Computed values

crystal; space group; case; functional; remark; result; expt.
alpha-cristobalite-like CO2; P41212; (001) surface, 4.2 Å film; MACE-MPA-0 (machine-learned potential); -; surface energy -0.54 J/m²; -
bcc columbium (110) surface; -; film thickness 7.0 Å; DFT-LDA; doubtful: it includes the strain energy of another functional's geometry; surface energy 2.47 J/m²; Nb (Im-3m): mean surface energy = 2.1 J/m² (high temperature, near melting point)
GaAl4P5; Imm2; (100) surface, 3.9 Å film; DFT (r2SCAN); -; ionization energy 6.24 eV; -
Al₅P₃Sb₂; Cm, no. 8; -; DFT (r2SCAN); -; "density 3.300 g/cm³; mean distance to the nearest neighbour 2.431 Å; lattice constant a 13.44 Å; lattice constant b 4.066 Å; lattice constant c 9.976 Å; β of the conventional cell 119.5 °"; -